Calculated properties

| Compound | Space group | Case | Theory | Remark | Result |
|---|---|---|---|---|---|
| CsAuO | I4/mmm | - | DFT-HSE06 | - | bulk modulus B0 24 GPa |
| GaZn2LaGe | Cmme | Al substituting for Ge (Al_Ge), 1-in-6 replacement | DFT-r2SCAN | - | DOS within ~0.4 eV of EF 0.218 states/eV per atom |
| Ni5S5O3 | Cm | - | DFT-r2SCAN | doubtful: the cell and its end members may not have kept one structure | energy of mixing ΔE_mix (reference states: Ni5O8 and Ni5S8, both in space group C2/m) 124.7 meV per atom |
| tetrataenite (NiFe) | - | (1 1 0) slab, film 5.2 angstroms in thickness | DFT-PBEsol | - | average distance from each atom to its closest neighbor 2.439 Å; film thickness measured between the outermost atomic centers 3.455 Å; minimum atomic pair distance r_min 2.428 Å |
| Mg6S4TeSe | P1 | - | DFT-PBEsol | - | volume 24.7 Å^3/atom |
| BaMgO2 | Pnma | - | sX-LDA | - | theoretical smallest direct gap 4.670 eV |
| CoIr(11-20) surface | P-6m2 | film 5.3 angstroms in thickness | DFT-HSE06 | - | theoretical energy gap 0.00 eV |
| Zr5TiZn6 | Cmmm | - | r2SCAN+rVV10 | - | E_form -0.31 eV/atom |
| Zn2CdSe3 | P2_1/m | 2D sheet, layer count 1 | HSE06+D3 | - | theoretical energy gap 3.19 eV |
| Ag2YSi2 | I4/mmm | - | DFT-r2SCAN | - | cell parameter a 4.134 Å; c lattice constant 10.75 Å |
| RhV(0 0 1) surface | P2/m | film 19.5 angstroms in thickness | DFT-PBEsol | - | surface energy σ 2.65 J/m2 |
| MgHfPt2Bi2 | Fdd2 | - | DFT-HSE06 | - | theoretical gap between the highest occupied and lowest unoccupied levels 0.058 eV |
| PtRh | - | (10-11)-cut slab, ~9 Å thick ({533} of the parent cubic lattice), outermost Pt replaced by Ag | DFT-HSE06 | - | DOS within ~0.2 eV of EF 0.794 states/eV per atom |
| InRu4Sc2Hf | C2/m | - | r2SCAN+SOC | doubtful: it includes the strain energy of another functional's geometry | energy of mixing ΔE_mix (reference states: Hf3Ru4In and Sc3Ru4In, both in space group R-3m) -21.96 meV per atom |
| LaPdNiGe2 | P4/nmm | (100) surface, 6.3 Å film | DFT-PBEsol | - | DOS within ~0.2 eV of EF 0.768 states/eV per atom |
| KCsSeF6 | P312 | neutral Li interstitial (Li_i), 27-atom supercell, referenced to the pure elements | DFT-r2SCAN | - | ΔEf 0.50 eV |
| Ni2Cu7 | P-62m | - | DFT-r2SCAN | - | DOS within ~0.4 eV of EF 0.632 states/eV per atom |
| Zn4Mg3S7 | Cm | neutral S vacancy (V_S) (site 7 of 7), 42-atom supercell | DD-r2SCANH | - | theoretical largest gap near EF 3.574 eV; theoretical gap between the highest occupied and lowest unoccupied levels 3.574 eV |
| WNbTiN3 | P-6 | neutral Nb vacancy (V_Nb), 36-atom supercell, referenced to the pure elements | rev-vdW-DF2 | doubtful: it includes the strain energy of another functional's geometry | ΔEf 3.42 eV |
| Pd3PtZn2 | P4/mmm | - | PET-OMat-S (machine-learned potential) | - | elastic tensor component C44 83.64 GPa; νH 0.352; speed of sound (longitudinal, polycrystalline) 4.354 km/s; transverse acoustic velocity vT in polycrystalline form 2.082 km/s; Debye temperature derived from elastic moduli 284.3 K |
| InMgCa(0 0 1) surface | Pnma | film 17.5 angstroms in thickness | DFT-HSE06 | - | DOS within ~0.2 eV of EF 0.610 states/eV per atom |
| Zn2CdMgSe4(0 1 0) surface | Cm | film 4.1 angstroms in thickness | DFT-HSE06 | - | E_vac − E_CBM 3.19 eV |
| Ag7Cr | Fm-3m | - | DFT-r2SCAN | - | DOS within ~0.4 eV of EF 0.287 states/eV per atom; spin polarisation in the vicinity of the Fermi level -9.22 %; largest local spin magnetic moment μ_spin 4.179 μ_B |
| Fe(1 1 1) surface | Fm-3m | film 11.8 angstroms in thickness | DFT-PBEsol | doubtful | average distance from each atom to its closest neighbor 2.403 Å; film thickness measured between the outermost atomic centers 9.845 Å; minimum atomic pair distance r_min 2.402 Å |
| Mo2TiZrSi4 | Pmm2 | neutral Ti vacancy (V_Ti), 32-atom supercell, referenced to the pure elements | optPBE-vdW | doubtful: it includes the strain energy of another functional's geometry | ΔEf 2.49 eV |
| Pt3Sr | R-3m | neutral Pt vacancy (V_Pt) (site 3 of 3), 36-atom supercell | r2SCAN-L | - | DOS within ~0.4 eV of EF 0.583 states/eV per atom |
| Ru5WSi4 | P4/mmm | - | DFT-PBEsol | - | DOS within ~0.4 eV of EF 0.315 states/eV per atom |
| ZrSc2YSb2 | I4mm | W substituting for Zr (W_Zr), 1-in-5 replacement | DFT-r2SCAN | - | ΔE_sub 3.27 eV |
| In6AuNi2Pd | Pm | - | vdW-DF-cx | doubtful: it includes the strain energy of another functional's geometry | E_form -0.17 eV/atom |
| D03 WTa3(1 1 0) surface | - | film 9.2 angstroms in thickness | r2SCAN+SOC | - | work function 4.84 eV |
| Pd6Ca2Sb(1 0 0) surface | C2/m | film 9.5 angstroms in thickness | DFT-PBEsol | - | DOS within ~0.2 eV of EF 0.446 states/eV per atom |
| Au2Nb3(1 1 0) surface | I4/mmm | film 7.2 angstroms in thickness | DFT-r2SCAN | - | DOS within ~0.2 eV of EF 0.760 states/eV per atom |